compound & case & functional & remark & result \\
\hline
α-cristobalite SiO$_2$(101) with mixed OSiMe3/OH termination (2.4 and 2.4 nm⁻², respectively) & etch step (*O)Si(CH3)3 + HF(g) + HF(g) → (*O)SiF(CH3)2 + CH4(g) + HF(g) (HF replacing CH3, with a second HF as the proton's relay), 1.63 nm² surface cell & ωB97M-V//r²SCAN+rVV10 with a CCSD(T) cluster correction & r2SCAN+rVV10 missed its lab check on barriers; a higher saddle may lie on the way & activation energy from the adsorbed state 2.18 eV; transition-state energy relative to the separated reactants 0.90 eV; E$_a$,rev (from the adsorbed products) 3.09 eV; overall activation energy with desorption included, taken as the largest climb from any state to a later one 2.18 eV \\
H-terminated Ge(111) (one H per surface Ge atom) & etch step (*Ge)3GeH + MeOH(g) → (*Ge)3Ge(OCH3) + H2(g) (MeOH replacing H), 1.25 nm² surface cell & rev-vdW-DF2//r²SCAN+rVV10 & r2SCAN+rVV10 missed its lab check on barriers & activation energy from the adsorbed state 1.50 eV; transition-state energy relative to the separated reactants 1.31 eV; reverse barrier height measured from the adsorbed product state 1.57 eV; effective barrier (largest energy rise from an earlier to a later state along the pathway, including desorption) 1.50 eV \\
bare Si(111), with adatoms and rest atoms (2×2) & etch step NF3(g) → F (on 1 Si) + NF2 (on 1 Si) (NF3 breaking its N-F bond), 1.54 nm² cell & r²SCAN+rVV10 & not checked against measurements & activation energy from the adsorbed state 0.32 eV; transition-state energy relative to the separated reactants 0.10 eV; activation barrier in the reverse direction 5.12 eV; overall energy barrier (largest energy rise from any state to any later state) 0.32 eV \\
amorphous Al$_2$O$_3$ at zero adsorbate coverage & ligand transfer O* + COF2 → O-COF* + F*, which hands F to a top Al atom (originally bonded to 3 O), 1.11 nm² surface cell & rev-vdW-DF2//r²SCAN+rVV10 & not checked against measurements; a higher saddle may lie on the way; one patch of a glass that a learned potential made; the saddle covers only a later part of the step & activation energy from the adsorbed state 0.23 eV; transition-state energy relative to the separated reactants -0.97 eV \\